## ordered SnS₀.₆Se₀.₄ (space group Immm)
PET-MAD-S 1.6 (machine-learned potential) results
remark: without LO-TO splitting
highest zone-center phonon frequency: 192 cm-1

## PtHfSSe₃ (space group Pm)
BEEF-vdW results
remark: without LO-TO splitting
highest zone-center phonon frequency: 355 cm-1

## AgLiK₂Br₂Cl₂ (space group Pmm2)
PET-OMat-S (machine-learned potential) results
remark: without LO-TO splitting
highest zone-center phonon frequency: 264 cm-1

## MgCd3S3Te (space group P3m1)
PET-OMat-S (machine-learned potential) results
remark: without LO-TO splitting
highest zone-center phonon frequency: 337 cm-1

## ordered SnS₀.₂Te₀.₈ (space group C2/m)
PET-MAD-S 1.6 (machine-learned potential) results
remark: without LO-TO splitting
highest zone-center phonon frequency: 131 cm-1

## YLi₂RbCl₆ (space group R3̄)
DFT-PBEsol results
remark: without LO-TO splitting
highest zone-center phonon frequency: 322 cm-1

## CuAsTe₃ (space group Cmc2₁)
MACE-MPA-0 (machine-learned potential) results
remark: without LO-TO splitting
highest zone-center phonon frequency: 159 cm-1

## GaLiPdPt (space group P4mm)
DFT-PBEsol results
remark: without LO-TO splitting
highest zone-center phonon frequency: 442 cm-1

## PdRhLa₂B₂N₂ (space group P4̄m2)
DFT-HSE06 results
remark: without LO-TO splitting
highest zone-center phonon frequency: 1049 cm-1

## InAuPd₂ (space group P4₂/mmc)
PET-OMat-S (machine-learned potential) results
remark: without LO-TO splitting
highest zone-center phonon frequency: 196 cm-1

## BaKAs (space group F4̄3m)
CAM-B3LYP results
remark: without LO-TO splitting
highest zone-center phonon frequency: 131 cm-1

## Ga₃Ni₁₂Ru (space group P4/mmm)
MACE-MPA-0 (machine-learned potential) results
remark: without LO-TO splitting
highest zone-center phonon frequency: 248 cm-1

## In₃CuSr (space group I4mm)
HSEsol results
remark: without LO-TO splitting
highest zone-center phonon frequency: 188 cm-1

## GeClF₃ (space group Cmc2₁), external pressure of 4 GPa
r2SCAN+D3(BJ) results
remark: without LO-TO splitting
highest zone-center phonon frequency: 764 cm-1

## ZnPbTe₂ (space group P4/mmm)
SOGGA results
remark: without LO-TO splitting
highest zone-center phonon frequency: 132 cm-1

## GaCdHf₄N₂ (space group P6̄m2)
PET-OMat-S (machine-learned potential) results
remark: without LO-TO splitting
highest zone-center phonon frequency: 530 cm-1

## AlFe₆Si (space group P4/mmm)
PET-OMat-S (machine-learned potential) results
remark: without LO-TO splitting
highest zone-center phonon frequency: 350 cm-1

## CsCl-type ZrCu, [111] axis strained uniaxially by +4.5%
MEAM (force field) results
remark: without LO-TO splitting
highest zone-center phonon frequency: 190 cm-1

## Li₂SrSiTe₄ (space group I222)
SOGGA results
remark: without LO-TO splitting
highest zone-center phonon frequency: 356 cm-1

## MgSnSSe, sheet
PET-OMat-S (machine-learned potential) results
remark: without LO-TO splitting
highest zone-center phonon frequency: 426 cm-1

## RhCaBr₆ (space group R3̄)
SevenNet-l3i5 (machine-learned potential) results
remark: without LO-TO splitting
highest zone-center phonon frequency: 192 cm-1

## MgSrS₂ (space group Pmmn)
DFT-PBEsol results
remark: without LO-TO splitting
highest zone-center phonon frequency: 399 cm-1

## InSc₃YN₅ (space group Imm2)
MACE-MPA-0 (machine-learned potential) results
remark: without LO-TO splitting
highest zone-center phonon frequency: 588 cm-1

## Ba₃P₂O₂Te₆ (space group P3̄m1)
MACE-MPA-0 (machine-learned potential) results
remark: without LO-TO splitting
highest zone-center phonon frequency: 992 cm-1